Compound & Space group & Case & Theory & Remark & ΔEf [eV] \\
\hline
InAl3P4 & R3m, rhombohedral & neutral vacant P site (site 1 of 4), 32-atom cell, from the pure elements & PET-OMat-S (machine-learned potential) & - & 1.95 \\
In8Te3Se4S & P3m1, trigonal & neutral vacant Se site (site 4 of 4), 48-atom cell, from the pure elements & BEEF-vdW & doubtful: it includes the strain energy of another functional's geometry & 2.02 \\
Zr4CoNi & I422, tetragonal & neutral vacant Ni site, 24-atom cell, from the pure elements & HSE06 & doubtful: it includes the strain energy of another functional's geometry & 2.19 \\
HfTi4NbN6 & P3m1, trigonal & neutral Hf on the Ti site (site 1 of 4), 48-atom cell, from the pure elements & MACE-MPA-0 (machine-learned potential) & - & 0.02 \\
CsFeCl4 & Pnma & neutral Fe vacancy, 24-atom cell, from the pure elements & r2SCAN+rVV10 & doubtful: it includes the strain energy of another functional's geometry & 5.54 \\
CdSnSe2 & P-1, triclinic & neutral vacant Sn site (site 2 of 2), 24-atom cell, from the pure elements & HSE06 & doubtful: it includes the strain energy of another functional's geometry & 0.64 \\
CuInCl4 & I-4 & neutral Cu vacancy, 30-atom cell, from the pure elements & WC & - & 0.48 \\
Ba2MgAu4Zn3 & P-4m2, tetragonal & neutral vacant Au site (site 3 of 3), 30-atom cell, from the pure elements & r²SCAN & - & 1.75 \\
KLaGeSe4 & P2_1, monoclinic & neutral vacant Se site (site 1 of 4), 28-atom cell, from the pure elements & rev-vdW-DF2 & doubtful: it includes the strain energy of another functional's geometry & 1.59 \\
Hf4C3Sb & P6_3/mmc, hexagonal & neutral H interstitial defect, 48-atom cell, from the pure elements & r2SCAN+D3(BJ)-ATM & - & 0.79 \\
Ti2MoC2Si & P3m1, trigonal & neutral vacant Si site (12-fold site), 48-atom cell, from the pure elements & GAM & doubtful: it includes the strain energy of another functional's geometry & 3.19 \\
AgCu8Sn3 & C2, monoclinic & neutral vacant Cu site (site 3 of 5), 48-atom cell, from the pure elements & PET-MAD-S 1.6 (machine-learned potential) & - & 0.06 \\